Calculated properties

1. BaHTe in R3m: r²SCAN+rVV10 shifted to the HSE06 gap long-wavelength refractive index 2.36, electronic contribution to the dielectric constant 5.56, refractive index n (λ = 589 nm) 2.55, zero-frequency electronic birefringence Δn(0) 0.065, birefringence at 589 nm 0.088, Abbe number (ν_d) 8.7
2. FeIr3Al4 in P4/mmm: r²SCAN d_NN(Fe–Al) 2.47 angstrom, d_NN(Ir–Al) 2.57 angstrom
3. CaAlAtO₆ in P3̄1c: r²SCAN average Ca Bader charge 1.68 e, average Al Bader charge 2.59 e, average At Bader charge 3.32 e, average O Bader charge -1.27 e
4. ScMg₂Zr in P4mm: r²SCAN principal component of the electric field gradient at the scandium site 0.63 ×10²¹ V/m², Sc-site field-gradient asymmetry parameter 0.00, Sc quadrupolar coupling magnitude 3.37 MHz, highest Sc NQR frequency 0.722 MHz, principal component of the electric field gradient at the zirconium site 4.04 ×10²¹ V/m², Zr-site field-gradient asymmetry parameter 0.00
5. RbCoNbSe3 in P21/m: r²SCAN shifted to the HSE06 gap calculated absorption onset relative to the band gap 0.17 eV, energy at which direct absorption first reaches 10 per micrometre 1.51 eV, 589 nm absorption coefficient due to k-conserving transitions 22 per μm, ideal PCE at 0.5 μm absorber thickness (direct transitions only) 26.9 %
6. VO₂Te in C2/m: HSE max abs(m) in V atomic spheres 0.89 Bohr magnetons
7. SbBO₃ in C2/c: HSE calculated minimum vertical gap between the valence and conduction bands 4.78 eV, calculated E_g (with SOC) 4.74 eV, calculated lowest direct bandgap including spin-orbit interaction 4.76 eV
8. Pd₇AlP₂Te₂ in I4/mmm: r²SCAN (ρλ)_max (worst transport axis) 57.0 ×10⁻¹⁶ Ω m²